DFT results

At the DD-PBE0 level, substitutional Cl at the O site in amorphous InGaZnO$_{4}$ quenched at 270 K/ps (at an O site originally bonded to Ga at 1.84 Å, Zn at 2.05 Å, In at 2.14 Å, Zn at 2.18 Å) (remark: a learned potential made the glass; not checked against measurements; one site in one model) shows a transition level ε(+/−) measured down from the CBM of -0.03 eV. According to ωB97M-V//r2SCAN+rVV10, the ligand transfer O* + Hhfac → O-H* + hfac*, which hands hfac to a top Si atom (originally bonded to 4 O) on amorphous SiO$_{2}$ presenting 1.4 free OH per nm² (1.45 nm² cell) (remark: not checked against measurements; one patch of a glass that a learned potential made; the site is in a strained three-membered ring; the surface is metastable, as it has a lower form) has a reactant adsorption energy before reaction (negative means binding) of -0.99 eV.